DFT results

Crystal  Space group  Theory  Remark  Result
Zn2Pb3Te5  I-4m2  TASK  -  direction-averaged hole mass mh (harmonic mean) 0.499 m0
TiZrNa2RbCsO6  Amm2  r²SCAN  doubtful  direction-averaged hole mass mh (harmonic mean) 1.648 m0
AlLi2BSe4  I-4  r2SCAN+D4  -  direction-averaged hole mass mh (harmonic mean) 0.475 m0
LaSr2NaTe4  P2/m  r²SCAN  -  direction-averaged hole mass mh (harmonic mean) 0.525 m0
MgBa2F6  P-3m1  mBEEF  -  direction-averaged hole mass mh (harmonic mean) 2.018 m0
Al2GaInP2Sb2  P2  r²SCAN  -  direction-averaged hole mass mh (harmonic mean) 0.218 m0; max. Γ phonon freq. (computed cell) 377.5 cm^-1; ΔH_mix relative to InAlPSb (P2221) and GaAlPSb (P2221) 7.074 meV atom⁻¹
Ga2AlP2As  Imm2  AM05  -  direction-averaged hole mass mh (harmonic mean) 0.252 m0
SnGa2MgN4  I-42m  N12  -  direction-averaged hole mass mh (harmonic mean) 0.401 m0
HgPb4Se2Te3  R3m  rev-vdW-DF2  -  direction-averaged hole mass mh (harmonic mean) 0.723 m0
Sr2TaNO3  Cmcm  LDA  doubtful  direction-averaged hole mass mh (harmonic mean) 0.426 m0
Ca2Al7GaO14  P1  r2SCAN+D3(BJ)-ATM  doubtful  direction-averaged hole mass mh (harmonic mean) 1.752 m0
Tl2PdCl6  Fm-3m  r²SCAN  -  direction-averaged hole mass mh (harmonic mean) 2.000 m0
Pt3Zr3GeSi2  Imm2  TASK  -  direction-averaged hole mass mh (harmonic mean) 0.403 m0
Sr2Nb2O7  C2/m  vdW-DF-cx  doubtful  direction-averaged hole mass mh (harmonic mean) 1.764 m0
InY7O12  Pm  PBEsol  doubtful  direction-averaged hole mass mh (harmonic mean) 2.223 m0
Cs2Cd2SSe2  C2/m  optB86b-vdW  doubtful  direction-averaged hole mass mh (harmonic mean) 0.694 m0
Mg4BeS3Te2  R3m  AM05  -  direction-averaged hole mass mh (harmonic mean) 0.480 m0
Li2CsP  R-3m  PBEsol  -  direction-averaged hole mass mh (harmonic mean) 0.446 m0; shear modulus (VRH average) 14.77 GPa; Young's modulus (Voigt–Reuss–Hill average) 36.36 GPa; C11 71.57 GPa; C12 11.19 GPa
AuK4Cl3  Pm-3m  LDA  doubtful  direction-averaged hole mass mh (harmonic mean) 5.187 m0
Ca2Ba2Li4Sb3As  Cm  SCAN+rVV10  -  direction-averaged hole mass mh (harmonic mean) 0.201 m0
TiAg3F7  R3m  r²SCAN  doubtful  direction-averaged hole mass mh (harmonic mean) 3.638 m0
BeMgSi2As4  I-4  r2SCAN+rVV10+SOC  -  direction-averaged hole mass mh (harmonic mean) 0.261 m0
AlInCu2Se4  I-42m  TASK  -  direction-averaged hole mass mh (harmonic mean) 0.380 m0
CsAuTe3  C2/c  r²SCAN  -  direction-averaged hole mass mh (harmonic mean) 0.564 m0; max. Γ phonon freq. (computed cell) 184.1 cm^-1
SnPb3SSe3  Cm  GLLB-SC  doubtful  direction-averaged hole mass mh (harmonic mean) 0.186 m0
BeLiAs  P6_3mc  r²SCAN  -  direction-averaged hole mass mh (harmonic mean) 0.231 m0
Li2NaSb  Amm2  r²SCAN  doubtful  direction-averaged hole mass mh (harmonic mean) 0.491 m0
CdBeGeS4  I-4  r²SCAN  doubtful  direction-averaged hole mass mh (harmonic mean) 0.556 m0
La2AlInO6  P21/c  r2SCAN+rVV10  -  direction-averaged hole mass mh (harmonic mean) 1.415 m0
NbAlSrBaO6  F-43m  LDA  doubtful  direction-averaged hole mass mh (harmonic mean) 1.133 m0
Al3Sc5N8  P4mm  r2SCAN+D3(BJ)-ATM  -  direction-averaged hole mass mh (harmonic mean) 0.386 m0
AlGa2In2P5  R3m  MS2  -  direction-averaged hole mass mh (harmonic mean) 0.267 m0